[HSE06 ΔSCF on r2SCAN+rVV10 geometries] pristine (0001) facet of β-phase Si3N4, N atom (bonded to 2 C and Si, and to Si of the surface; one of 2 alike) of intact adsorbed SiMe2(NMe2)2, adsorption density 0.67 nm⁻² (remark: its lab check passed, but had no case like this; the surface is metastable, as it has a lower form; at best metastable, as a reacted form is lower): binding energy E_b of the nitrogen 1s level with respect to the vacuum level of the surface without adsorbates (calibrated to one measured line) = 405.83 eV, N 1s binding energy shift relative to the substrate peak = 3.17 eV